DFT results

* tetragonal Sc₅Pd₄Zn in P4/mmm: PBEsol energy of formation -0.80 eV/atom